Calculated properties

compound, space group, system, method, result
MnAlSn, Pnma, +1.6% biaxial strain parallel to (001), PET-OMat-S (machine-learned potential), "energy relative to the unstrained cell 2.537 meV/atom; mean in-plane stress, positive in tension 1.800 GPa"
CaInFeF6, P3m1, -, PBEsol, lowest optical phonon at the zone centre (negative if imaginary) -129.4 cm⁻¹
Ta2Nb2CN, P-3m1, at the lattice parameters of Ta2Mo2CN, WC, density of states within about 0.2 eV of the Fermi level 0.355 states/eV per atom
In4As2PSb, I-4, -, PET-MAD-S 1.6 (machine-learned potential), volume 29.2 Å³ per atom